According to PBEsol, Zn2Cd2Se2TeS (space group P1) has a mean atomic volume of 25.5 Å3/atom.
At the PET-OMAD-S (machine-learned potential) level, Ga3Al2PSb4 (space group R3m) shows a mean atomic volume of 27.0 Å3/atom.
At the r²SCAN+rVV10 level, HfTiN2 (space group I41/amd) shows a mean atomic volume of 10.6 Å3/atom.
At the HSE06 level, HfTiCo2W2 (space group Imm2) shows a mean atomic volume of 15.1 Å3/atom.